| Crystal | Space group | Case | Theory | Remark | Result |
|---|---|---|---|---|---|
| Ba6NiPd2Au | R3 | - | DFT (r2SCAN) | - | modulus of the gold nuclear quadrupole coupling e²Qq/h 73.0 MHz; highest zero-field quadrupole resonance frequency of the Au nuclei 36.5 MHz |
| Ra$_2$CaPuO$_6$ (radium calcium plutonium oxide) | C2/m | - | r²SCAN shifted to the HSE06 gap | - | refractive index at 589 nm normal to the ab plane 2.03; n$_b$(589 nm) 2.07; refractive index along the a axis at 589 nm 2.07 |
| YCuAu intermetallic | P$\bar{6}$m2 | - | DFT (r2SCAN) | - | gold electric field gradient (V$_{zz}$) 32.6 ×10²¹ V/m²; η$_Q$(Au) 0.00; modulus of the gold nuclear quadrupole coupling e²Qq/h 431 MHz; highest zero-field quadrupole resonance frequency of the Au nuclei 216 MHz |
| BaGeSi$_3$O$_9$ | P$\bar{6}$c2 | Si$_{Ge}$ center, under the most favorable growth conditions for the defect | r²SCAN with HSE06 band edges | - | formation energy (charge 0, Fermi level at VBM) 0.21 eV |
| CaLa$_2$Ir$_9$ intermetallic | R$\bar{3}$m | - | DFT (r2SCAN) | - | lanthanum electric field gradient (V$_{zz}$) 1.27 ×10²¹ V/m² |
| Cd$_2$ZnO$_3$ (cadmium zinc oxide) | Imm2 | - | DFT (r2SCAN) | - | u$_{rms}$(Cd) along a at 298 K 0.117 Å; rms displacement of Cd along the b axis at 298 K 0.113 Å; rms displacement of Cd along c at 298 K 0.119 Å; u$_{rms}$(Zn) along a at 298 K 0.107 Å; rms displacement of Zn along the b axis at 298 K 0.099 Å; rms displacement of Zn along c at 298 K 0.107 Å |
| Ce$_3$Pt$_3$InSn$_2$ intermetallic | Amm2 | - | DFT (r2SCAN) | - | η$_Q$(In) 0.15 |
| YZr$_2$Zn intermetallic | P4mm | - | DFT (r2SCAN) | - | number of interstitial electrons per formula unit 0.14 |
| Sm$_2$Zn(SO$_4$)$_2$(TeO$_3$)$_2$ | P$\bar{1}$ | calculated at 300 K | DFT (r2SCAN) | - | frequency ω at which the normalized cumulative κ$_L$ reaches 90% 152 1/cm |
| Rb$_2$CuPuBr$_6$ (rubidium copper plutonium bromide) | C2/m | - | r²SCAN+rVV10 shifted to the HSE06 gap | - | refractive index (589 nm, nearly ⊥ bc plane) 1.80; n$_b$(589 nm) 1.81; refractive index n for 589 nm light polarised at 9° to the c axis 1.88 |
| rock-salt ScN | Fm$\bar{3}$m | Hf$_{Sc}$ center, under the most favorable growth conditions for the defect | r²SCAN with HSE06 band edges | further charges may be stable; Its formation energy is below zero at every Fermi level, so either the crystal takes up this defect in bulk, or a competing phase that would limit it isn't listed | formation energy (charge +1, Fermi level at VBM) -1.31 eV; formation energy (charge 0, Fermi level at VBM) -0.39 eV |
| HfAu$_3$ intermetallic | Pmmn | - | DFT (r2SCAN) | - | hafnium electric field gradient (V$_{zz}$) 0.83 ×10²¹ V/m²; η$_Q$(Hf) 0.02; modulus of the hafnium nuclear quadrupole coupling e²Qq/h 67.2 MHz; highest zero-field quadrupole resonance frequency of the Hf nuclei 14.4 MHz |